Simulation summary

1. LiNO3 in R-3c, #167: the RPA on formation and cohesion (on r2SCAN's orbitals) energy of formation from the elements within the RPA -0.96 eV/atom, cohesive energy E_coh from ACFDT-RPA 3.67 eV/atom; vs lab value: formation enthalpy = -482 kJ/mol, or -0.999 eV/atom (298 K)